* [TiO(H₂O)₅]^2+ + H₃PO₄ <=> [TiO(H₃PO₄)(H₂O)₄]^2+ + H₂O (aqueous), ligand, in any protonation state: phosphate: ωB97M-V/SMD//B3LYP-D4 with 12 explicit outer waters plus a DLPNO-CCSD(T) correction found without them (remark: not checked against measurements, and ωB97M-V/SMD's mean absolute error on binding constants is 1.8 log units) log10 of the equilibrium constant at 25 °C -0.7